Relaxed structures from a DFT study of the etch step *Mo + *NH2 + HF(g) → *Mo-F + NH3(g) (HF turning NH2 into NH3; once the site has reacted with 2 HF) on bare β-Mo2N(001)

They can include metastable forms and reference structures, such as a clean host or a free molecule. Learned potentials proposed many of the starting structures, and made any amorphous part.

A slab (F3H3Mo64N32, net moment 0.1 μB), relaxed in r2SCAN+rVV10 with the first 48 atoms held:
102
Lattice="12.0144 0 0 0 12.0144 0 0 0 22.5" pbc="T T F"
Mo 3.004 0 6
Mo 9.011 0 6
Mo 0 3.004 6
Mo 6.007 3.004 6
Mo 3.004 6.007 6
Mo 9.011 6.007 6
Mo 0 9.011 6
Mo 6.007 9.011 6
N 4.505 1.502 6.111
N 10.513 1.502 6.111
N 1.502 4.505 6.111
N 7.509 4.505 6.111
N 4.505 7.509 6.111
N 10.513 7.509 6.111
N 1.502 10.513 6.111
N 7.509 10.513 6.111
Mo 0 0 6.221
Mo 6.007 0 6.221
Mo 3.004 3.004 6.221
Mo 9.011 3.004 6.221
Mo 0 6.007 6.221
Mo 6.007 6.007 6.221
Mo 3.004 9.011 6.221
Mo 9.011 9.011 6.221
Mo 1.502 1.502 7.975
Mo 7.509 1.502 7.975
Mo 4.505 4.505 7.975
Mo 10.513 4.505 7.975
Mo 1.502 7.509 7.975
Mo 7.509 7.509 7.975
Mo 4.505 10.513 7.975
Mo 10.513 10.513 7.975
N 3.004 0 8.085
N 9.011 0 8.085
N 0 3.004 8.085
N 6.007 3.004 8.085
N 3.004 6.007 8.085
N 9.011 6.007 8.085
N 0 9.011 8.085
N 6.007 9.011 8.085
Mo 4.505 1.502 8.196
Mo 10.513 1.502 8.196
Mo 1.502 4.505 8.196
Mo 7.509 4.505 8.196
Mo 4.505 7.509 8.196
Mo 10.513 7.509 8.196
Mo 1.502 10.513 8.196
Mo 7.509 10.513 8.196
N 1.515 7.514 10.045
N 1.497 1.495 10.08
N 7.504 1.505 10.068
N 4.507 4.511 10.073
N 10.52 4.506 10.082
Mo 6.014 6.014 10.143
N 7.518 7.517 10.075
N 4.501 10.509 10.068
N 10.516 10.515 10.136
Mo 3.008 3.016 10.175
Mo 8.991 3.032 10.181
Mo 0.009 6.008 10.178
Mo 3.041 8.99 10.188
Mo 9.026 9.017 10.216
Mo 5.994 12.004 10.166
Mo -0.001 0.003 10.259
Mo 3.009 0.045 10.298
Mo 0.033 2.998 10.31
Mo 5.998 2.999 10.293
Mo 2.982 5.995 10.296
Mo 9.024 6.021 10.301
Mo 6.025 9.028 10.297
Mo 12.003 8.976 10.297
Mo 8.994 12.011 10.293
Mo 10.455 1.424 11.829
Mo 1.414 10.469 11.826
Mo 4.512 1.49 11.949
Mo 7.493 4.529 11.943
Mo 4.532 7.503 11.944
Mo 7.483 1.568 12.047
Mo 1.483 4.495 11.953
Mo 10.51 7.487 11.967
Mo 7.492 10.527 11.958
Mo 1.652 1.619 12.131
Mo 4.529 4.537 12.058
Mo 10.461 4.461 12.063
Mo 1.503 7.438 12.059
Mo 7.496 7.513 12.064
Mo 10.453 10.436 12.146
Mo 4.494 10.508 12.054
N 6.013 0.012 12.351
N 8.958 3.029 12.388
N 3.098 3.097 12.388
N 6.018 6.018 12.358
N 11.982 5.969 12.352
N 3.046 8.972 12.396
N 8.948 8.956 12.415
F 10.3 0.203 13.487
N 0.165 10.386 13.526
H 2.42 8.509 13.884
F 1.206 1.251 13.954
H 0.24 9.589 14.149
H 0.13 11.241 14.082
F 1.782 7.915 14.344

A slab (F3Mo64N31, net moment 0.2 μB), relaxed in r2SCAN+rVV10 with the first 48 atoms held:
98
Lattice="12.0144 0 0 0 12.0144 0 0 0 22.5" pbc="T T F"
Mo 3.004 0 6
Mo 9.011 0 6
Mo 0 3.004 6
Mo 6.007 3.004 6
Mo 3.004 6.007 6
Mo 9.011 6.007 6
Mo 0 9.011 6
Mo 6.007 9.011 6
N 4.505 1.502 6.111
N 10.513 1.502 6.111
N 1.502 4.505 6.111
N 7.509 4.505 6.111
N 4.505 7.509 6.111
N 10.513 7.509 6.111
N 1.502 10.513 6.111
N 7.509 10.513 6.111
Mo 0 0 6.221
Mo 6.007 0 6.221
Mo 3.004 3.004 6.221
Mo 9.011 3.004 6.221
Mo 0 6.007 6.221
Mo 6.007 6.007 6.221
Mo 3.004 9.011 6.221
Mo 9.011 9.011 6.221
Mo 1.502 1.502 7.975
Mo 7.509 1.502 7.975
Mo 4.505 4.505 7.975
Mo 10.513 4.505 7.975
Mo 1.502 7.509 7.975
Mo 7.509 7.509 7.975
Mo 4.505 10.513 7.975
Mo 10.513 10.513 7.975
N 3.004 0 8.085
N 9.011 0 8.085
N 0 3.004 8.085
N 6.007 3.004 8.085
N 3.004 6.007 8.085
N 9.011 6.007 8.085
N 0 9.011 8.085
N 6.007 9.011 8.085
Mo 4.505 1.502 8.196
Mo 10.513 1.502 8.196
Mo 1.502 4.505 8.196
Mo 7.509 4.505 8.196
Mo 4.505 7.509 8.196
Mo 10.513 7.509 8.196
Mo 1.502 10.513 8.196
Mo 7.509 10.513 8.196
N 1.489 1.507 10.094
N 7.536 1.502 10.082
N 4.509 4.504 10.072
N 10.523 4.53 10.088
Mo 0.003 6.014 10.08
Mo 5.998 6.02 10.146
N 1.507 7.513 10.067
N 7.507 7.521 10.075
N 4.493 10.515 10.082
N 10.528 10.517 10.097
Mo 3.013 3.006 10.19
Mo 9.029 3.027 10.189
Mo 2.998 8.983 10.191
Mo 8.991 9.028 10.188
Mo 6.007 12.01 10.172
Mo 3.029 0.029 10.282
Mo 12.002 0.008 10.259
Mo 0.029 3.004 10.284
Mo 6.007 2.996 10.29
Mo 2.999 6.002 10.298
Mo 9.017 6 10.292
Mo 6.011 9.022 10.299
Mo 11.975 8.991 10.306
Mo 8.975 11.972 10.305
Mo 1.479 10.652 11.829
Mo 4.533 1.517 11.949
Mo 1.508 4.543 11.938
Mo 7.491 4.537 11.938
Mo 4.523 7.504 11.948
Mo 10.588 1.516 11.985
Mo 10.556 7.491 11.954
Mo 7.485 10.517 11.957
Mo 1.582 1.542 12.082
Mo 7.412 1.487 12.062
Mo 10.439 4.229 12.104
Mo 4.508 4.504 12.058
Mo 7.511 7.469 12.059
Mo 1.564 7.582 12.06
Mo 10.405 10.387 12.08
Mo 4.523 10.458 12.062
N 12 5.984 12.202
N 8.815 2.945 12.353
N 3.046 3.048 12.395
N 5.99 6.006 12.354
N 8.933 8.936 12.399
N 3.038 9.009 12.382
N 5.961 11.977 12.377
F 1.462 0.02 13.496
F 10.563 11.922 13.47
F 11.138 2.977 13.637

A slab (F3Mo64N31, net moment 0.3 μB), relaxed in r2SCAN+rVV10 with the first 48 atoms held:
98
Lattice="12.0144 0 0 0 12.0144 0 0 0 22.5" pbc="T T F"
Mo 3.004 0 6
Mo 9.011 0 6
Mo 0 3.004 6
Mo 6.007 3.004 6
Mo 3.004 6.007 6
Mo 9.011 6.007 6
Mo 0 9.011 6
Mo 6.007 9.011 6
N 4.505 1.502 6.111
N 10.513 1.502 6.111
N 1.502 4.505 6.111
N 7.509 4.505 6.111
N 4.505 7.509 6.111
N 10.513 7.509 6.111
N 1.502 10.513 6.111
N 7.509 10.513 6.111
Mo 0 0 6.221
Mo 6.007 0 6.221
Mo 3.004 3.004 6.221
Mo 9.011 3.004 6.221
Mo 0 6.007 6.221
Mo 6.007 6.007 6.221
Mo 3.004 9.011 6.221
Mo 9.011 9.011 6.221
Mo 1.502 1.502 7.975
Mo 7.509 1.502 7.975
Mo 4.505 4.505 7.975
Mo 10.513 4.505 7.975
Mo 1.502 7.509 7.975
Mo 7.509 7.509 7.975
Mo 4.505 10.513 7.975
Mo 10.513 10.513 7.975
N 3.004 0 8.085
N 9.011 0 8.085
N 0 3.004 8.085
N 6.007 3.004 8.085
N 3.004 6.007 8.085
N 9.011 6.007 8.085
N 0 9.011 8.085
N 6.007 9.011 8.085
Mo 4.505 1.502 8.196
Mo 10.513 1.502 8.196
Mo 1.502 4.505 8.196
Mo 7.509 4.505 8.196
Mo 4.505 7.509 8.196
Mo 10.513 7.509 8.196
Mo 1.502 10.513 8.196
Mo 7.509 10.513 8.196
N 1.489 1.503 10.126
N 7.513 1.496 10.073
N 4.498 4.496 10.084
N 10.509 4.502 10.064
N 1.502 7.504 10.072
N 7.511 7.512 10.083
N 4.497 10.505 10.066
N 10.523 10.517 10.087
Mo 2.995 2.996 10.219
Mo 9.029 2.99 10.201
Mo 0.007 6.01 10.151
Mo 6.004 6.012 10.155
Mo 3.017 8.979 10.179
Mo 8.994 9.022 10.188
Mo 6.006 12.013 10.166
Mo 3.019 0.014 10.288
Mo 11.993 0.021 10.264
Mo 0.016 3.023 10.3
Mo 5.998 2.987 10.302
Mo 2.991 5.995 10.304
Mo 9.012 6 10.299
Mo 6.01 9.016 10.299
Mo 11.983 9.009 10.295
Mo 8.973 11.97 10.288
Mo 1.523 10.604 11.836
Mo 7.489 4.512 11.947
Mo 4.513 1.491 11.962
Mo 10.565 1.474 11.969
Mo 1.49 4.536 11.959
Mo 10.46 4.485 12.048
Mo 4.511 7.495 11.953
Mo 10.533 7.517 11.955
Mo 4.522 10.473 12.047
Mo 7.471 10.515 11.955
Mo 7.533 1.537 12.055
Mo 1.593 1.613 12.117
Mo 4.527 4.52 12.07
Mo 7.49 7.47 12.069
Mo 1.521 7.582 12.057
Mo 10.373 10.387 12.071
N 6.009 0.012 12.35
N 12.01 6.011 12.321
N 8.972 3.036 12.394
N 3.087 3.087 12.423
N 6 6.004 12.37
N 8.915 8.927 12.405
N 3.04 9.006 12.376
F 12.013 1.876 13.483
F 10.387 11.823 13.505
F 1.642 11.88 13.456

A slab (F3Mo64N31), relaxed in r2SCAN+rVV10 with the first 48 atoms held:
98
Lattice="12.0144 0 0 0 12.0144 0 0 0 22.5" pbc="T T F"
Mo 3.004 0 6
Mo 9.011 0 6
Mo 0 3.004 6
Mo 6.007 3.004 6
Mo 3.004 6.007 6
Mo 9.011 6.007 6
Mo 0 9.011 6
Mo 6.007 9.011 6
N 4.505 1.502 6.11
N 10.513 1.502 6.11
N 1.502 4.505 6.11
N 7.509 4.505 6.11
N 4.505 7.509 6.11
N 10.513 7.509 6.11
N 1.502 10.513 6.11
N 7.509 10.513 6.11
Mo 0 0 6.221
Mo 6.007 0 6.221
Mo 3.004 3.004 6.221
Mo 9.011 3.004 6.221
Mo 0 6.007 6.221
Mo 6.007 6.007 6.221
Mo 3.004 9.011 6.221
Mo 9.011 9.011 6.221
Mo 1.502 1.502 7.975
Mo 7.509 1.502 7.975
Mo 4.505 4.505 7.975
Mo 10.513 4.505 7.975
Mo 1.502 7.509 7.975
Mo 7.509 7.509 7.975
Mo 4.505 10.513 7.975
Mo 10.513 10.513 7.975
N 3.004 0 8.085
N 9.011 0 8.085
N 0 3.004 8.085
N 6.007 3.004 8.085
N 3.004 6.007 8.085
N 9.011 6.007 8.085
N 0 9.011 8.085
N 6.007 9.011 8.085
Mo 4.505 1.502 8.196
Mo 10.513 1.502 8.196
Mo 1.502 4.505 8.196
Mo 7.509 4.505 8.196
Mo 4.505 7.509 8.196
Mo 10.513 7.509 8.196
Mo 1.502 10.513 8.196
Mo 7.509 10.513 8.196
N 1.496 1.496 10.08
N 7.508 1.506 10.065
N 4.51 4.51 10.072
N 10.513 4.502 10.076
Mo 6.015 6.014 10.146
N 1.506 7.509 10.065
N 7.519 7.518 10.078
N 4.502 10.514 10.076
N 10.517 10.517 10.132
Mo 3.012 3.012 10.171
Mo 8.994 3.031 10.182
Mo 12.01 6.002 10.167
Mo 3.031 8.995 10.181
Mo 9.021 9.021 10.216
Mo 6.001 12.01 10.166
Mo 0.005 0.007 10.263
Mo 2.993 0.03 10.309
Mo 0.031 2.994 10.309
Mo 5.999 2.998 10.291
Mo 2.998 5.999 10.292
Mo 9.027 6.022 10.302
Mo 6.022 9.026 10.302
Mo 12.01 8.994 10.293
Mo 8.995 12.011 10.293
Mo 10.462 1.416 11.844
Mo 1.418 10.461 11.844
Mo 4.515 1.484 11.949
Mo 1.484 4.514 11.949
Mo 7.498 4.524 11.949
Mo 4.524 7.499 11.947
Mo 7.482 1.56 12.046
Mo 1.559 7.481 12.046
Mo 10.527 7.491 11.961
Mo 7.49 10.528 11.961
Mo 1.648 1.647 12.14
Mo 4.538 4.538 12.057
Mo 10.482 4.466 12.059
Mo 7.506 7.508 12.066
Mo 10.438 10.438 12.126
Mo 4.465 10.482 12.059
N 12.009 6 12.349
N 6.001 12.01 12.348
N 8.969 3.029 12.381
N 3.104 3.105 12.377
N 6.022 6.022 12.358
N 8.948 8.948 12.418
N 3.028 8.969 12.381
F 10.322 0.131 13.465
F 0.131 10.323 13.465
F 1.276 1.277 13.956

A slab (F3Mo64N31, net moment 0.2 μB), relaxed in r2SCAN+rVV10 with the first 48 atoms held:
98
Lattice="12.0144 0 0 0 12.0144 0 0 0 22.5" pbc="T T F"
Mo 3.004 0 6
Mo 9.011 0 6
Mo 0 3.004 6
Mo 6.007 3.004 6
Mo 3.004 6.007 6
Mo 9.011 6.007 6
Mo 0 9.011 6
Mo 6.007 9.011 6
N 4.505 1.502 6.111
N 10.513 1.502 6.111
N 1.502 4.505 6.111
N 7.509 4.505 6.111
N 4.505 7.509 6.111
N 10.513 7.509 6.111
N 1.502 10.513 6.111
N 7.509 10.513 6.111
Mo 0 0 6.221
Mo 6.007 0 6.221
Mo 3.004 3.004 6.221
Mo 9.011 3.004 6.221
Mo 0 6.007 6.221
Mo 6.007 6.007 6.221
Mo 3.004 9.011 6.221
Mo 9.011 9.011 6.221
Mo 1.502 1.502 7.975
Mo 7.509 1.502 7.975
Mo 4.505 4.505 7.975
Mo 10.513 4.505 7.975
Mo 1.502 7.509 7.975
Mo 7.509 7.509 7.975
Mo 4.505 10.513 7.975
Mo 10.513 10.513 7.975
N 3.004 0 8.085
N 9.011 0 8.085
N 0 3.004 8.085
N 6.007 3.004 8.085
N 3.004 6.007 8.085
N 9.011 6.007 8.085
N 0 9.011 8.085
N 6.007 9.011 8.085
Mo 4.505 1.502 8.196
Mo 10.513 1.502 8.196
Mo 1.502 4.505 8.196
Mo 7.509 4.505 8.196
Mo 4.505 7.509 8.196
Mo 10.513 7.509 8.196
Mo 1.502 10.513 8.196
Mo 7.509 10.513 8.196
Mo 6.014 0.003 10.08
N 1.507 1.489 10.094
N 7.513 1.507 10.067
N 4.504 4.509 10.073
N 10.515 4.493 10.082
Mo 6.019 5.998 10.147
N 1.502 7.536 10.082
N 7.521 7.506 10.075
N 4.53 10.523 10.088
N 10.517 10.527 10.097
Mo 3.006 3.014 10.19
Mo 8.983 2.998 10.191
Mo 12.011 6.007 10.172
Mo 3.027 9.029 10.189
Mo 9.028 8.991 10.188
Mo 3.006 0.029 10.284
Mo 0.029 3.029 10.282
Mo 6.001 2.998 10.298
Mo 2.996 6.007 10.29
Mo 9.022 6.011 10.298
Mo 6 9.016 10.292
Mo 11.972 8.975 10.304
Mo 0.008 12.001 10.259
Mo 8.991 11.975 10.306
Mo 10.652 1.479 11.829
Mo 4.544 1.507 11.937
Mo 4.537 7.49 11.939
Mo 1.518 4.532 11.951
Mo 7.503 4.522 11.951
Mo 10.516 7.484 11.958
Mo 1.514 10.587 11.985
Mo 7.491 10.556 11.954
Mo 1.543 1.581 12.081
Mo 7.583 1.564 12.06
Mo 4.505 4.507 12.058
Mo 10.458 4.522 12.062
Mo 1.487 7.412 12.062
Mo 7.471 7.51 12.059
Mo 4.228 10.439 12.104
Mo 10.388 10.404 12.08
N 5.984 12 12.202
N 3.049 3.046 12.395
N 9.01 3.038 12.382
N 6.006 5.989 12.353
N 11.977 5.961 12.377
N 2.945 8.815 12.353
N 8.936 8.933 12.4
F 0.021 1.459 13.495
F 11.924 10.56 13.471
F 2.979 11.137 13.637

A slab (F3Mo64N31, net moment 0.1 μB), relaxed in r2SCAN+rVV10 with the first 48 atoms held:
98
Lattice="12.0144 0 0 0 12.0144 0 0 0 22.5" pbc="T T F"
Mo 3.004 0 6
Mo 9.011 0 6
Mo 0 3.004 6
Mo 6.007 3.004 6
Mo 3.004 6.007 6
Mo 9.011 6.007 6
Mo 0 9.011 6
Mo 6.007 9.011 6
N 4.505 1.502 6.111
N 10.513 1.502 6.111
N 1.502 4.505 6.111
N 7.509 4.505 6.111
N 4.505 7.509 6.111
N 10.513 7.509 6.111
N 1.502 10.513 6.111
N 7.509 10.513 6.111
Mo 0 0 6.221
Mo 6.007 0 6.221
Mo 3.004 3.004 6.221
Mo 9.011 3.004 6.221
Mo 0 6.007 6.221
Mo 6.007 6.007 6.221
Mo 3.004 9.011 6.221
Mo 9.011 9.011 6.221
Mo 1.502 1.502 7.975
Mo 7.509 1.502 7.975
Mo 4.505 4.505 7.975
Mo 10.513 4.505 7.975
Mo 1.502 7.509 7.975
Mo 7.509 7.509 7.975
Mo 4.505 10.513 7.975
Mo 10.513 10.513 7.975
N 3.004 0 8.085
N 9.011 0 8.085
N 0 3.004 8.085
N 6.007 3.004 8.085
N 3.004 6.007 8.085
N 9.011 6.007 8.085
N 0 9.011 8.085
N 6.007 9.011 8.085
Mo 4.505 1.502 8.196
Mo 10.513 1.502 8.196
Mo 1.502 4.505 8.196
Mo 7.509 4.505 8.196
Mo 4.505 7.509 8.196
Mo 10.513 7.509 8.196
Mo 1.502 10.513 8.196
Mo 7.509 10.513 8.196
N 1.49 1.495 10.087
N 7.515 1.507 10.066
N 4.501 4.501 10.083
N 10.51 4.508 10.072
N 1.503 7.51 10.064
N 7.514 7.517 10.084
N 4.499 10.516 10.073
N 10.524 10.509 10.125
Mo 6.007 0.001 10.166
Mo 3.02 2.991 10.187
Mo 8.996 3.036 10.179
Mo 6.01 6.004 10.155
Mo 12.007 6.004 10.15
Mo 2.986 9.023 10.201
Mo 9.019 9.019 10.219
Mo 3.04 0.042 10.288
Mo 0.028 3.003 10.295
Mo 6.002 2.996 10.298
Mo 3 6.012 10.298
Mo 9.021 6.018 10.304
Mo 6.014 9.025 10.302
Mo 11.995 8.988 10.299
Mo 0.022 11.991 10.264
Mo 8.992 11.998 10.288
Mo 10.49 1.41 11.836
Mo 4.524 7.501 11.947
Mo 4.542 1.498 11.955
Mo 7.491 1.54 12.047
Mo 1.481 4.497 11.954
Mo 7.502 4.518 11.953
Mo 1.555 7.529 12.048
Mo 10.524 7.477 11.959
Mo 1.448 10.54 11.968
Mo 7.5 10.523 11.962
Mo 1.64 1.627 12.071
Mo 10.494 4.432 12.057
Mo 4.523 4.543 12.068
Mo 7.487 7.493 12.07
Mo 10.421 10.4 12.116
Mo 4.482 10.478 12.056
N 0.004 6.003 12.321
N 8.974 3.007 12.377
N 3.098 3.086 12.405
N 6.013 6.009 12.371
N 8.926 8.926 12.424
N 3.042 8.979 12.394
N 6.005 12.002 12.35
F 10.371 0.133 13.454
F 1.625 0.191 13.505
F 0.001 10.135 13.482

A slab (F3Mo64N31, net moment 0.2 μB), relaxed in r2SCAN+rVV10 with the first 48 atoms held:
98
Lattice="12.0144 0 0 0 12.0144 0 0 0 22.5" pbc="T T F"
Mo 3.004 0 6
Mo 9.011 0 6
Mo 0 3.004 6
Mo 6.007 3.004 6
Mo 3.004 6.007 6
Mo 9.011 6.007 6
Mo 0 9.011 6
Mo 6.007 9.011 6
N 4.505 1.502 6.111
N 10.513 1.502 6.111
N 1.502 4.505 6.111
N 7.509 4.505 6.111
N 4.505 7.509 6.111
N 10.513 7.509 6.111
N 1.502 10.513 6.111
N 7.509 10.513 6.111
Mo 0 0 6.221
Mo 6.007 0 6.221
Mo 3.004 3.004 6.221
Mo 9.011 3.004 6.221
Mo 0 6.007 6.221
Mo 6.007 6.007 6.221
Mo 3.004 9.011 6.221
Mo 9.011 9.011 6.221
Mo 1.502 1.502 7.975
Mo 7.509 1.502 7.975
Mo 4.505 4.505 7.975
Mo 10.513 4.505 7.975
Mo 1.502 7.509 7.975
Mo 7.509 7.509 7.975
Mo 4.505 10.513 7.975
Mo 10.513 10.513 7.975
N 3.004 0 8.085
N 9.011 0 8.085
N 0 3.004 8.085
N 6.007 3.004 8.085
N 3.004 6.007 8.085
N 9.011 6.007 8.085
N 0 9.011 8.085
N 6.007 9.011 8.085
Mo 4.505 1.502 8.196
Mo 10.513 1.502 8.196
Mo 1.502 4.505 8.196
Mo 7.509 4.505 8.196
Mo 4.505 7.509 8.196
Mo 10.513 7.509 8.196
Mo 1.502 10.513 8.196
Mo 7.509 10.513 8.196
N 1.491 1.498 10.083
N 7.505 1.504 10.067
N 4.51 4.513 10.074
N 10.511 4.498 10.082
Mo 6.011 6.012 10.149
N 1.499 7.502 10.067
N 7.523 7.515 10.069
N 4.494 10.512 10.075
N 10.538 10.515 10.116
Mo 5.988 0.008 10.165
Mo 3.001 3.014 10.166
Mo 8.997 3.029 10.18
Mo 11.996 6.002 10.182
Mo 3.028 8.99 10.187
Mo 9.02 9.022 10.184
Mo 2.993 0.022 10.305
Mo 9.015 0.02 10.289
Mo 12 0.011 10.281
Mo 0.019 2.984 10.335
Mo 6.01 3.014 10.293
Mo 2.988 5.995 10.291
Mo 9 5.997 10.303
Mo 6.019 9.024 10.286
Mo 11.992 8.981 10.29
Mo 1.527 10.482 11.802
Mo 10.477 1.331 11.892
Mo 4.507 1.499 11.941
Mo 4.514 7.51 11.943
Mo 7.466 10.545 11.936
Mo 7.495 1.561 12.048
Mo 1.483 4.516 11.961
Mo 7.498 4.521 11.954
Mo 1.547 7.468 12.048
Mo 10.574 7.617 11.999
Mo 1.655 1.592 12.141
Mo 4.513 4.529 12.058
Mo 10.481 4.477 12.068
Mo 7.445 7.486 12.054
Mo 10.446 10.339 12.126
Mo 4.521 10.489 12.058
N 8.813 8.973 12.336
N 5.993 0.036 12.355
N 8.987 3.023 12.376
N 3.074 3.088 12.378
N 5.987 5.995 12.366
N 12.002 6 12.354
N 3.029 8.98 12.382
F 10.519 12.008 13.513
F 11.084 8.945 13.658
F 1.317 1.128 13.949
